Formula, Space group, System, Functional, "Near-Fermi-level density of states (DOS, window half-width ≈ 0.4 eV) [states/eV per atom]"
orthorhombic Zr3NbC4, Cmmm, "boron dopant on a carbon site (next to 2 Nb and 4 Zr), 12.5% B", optB88-vdW, 0.214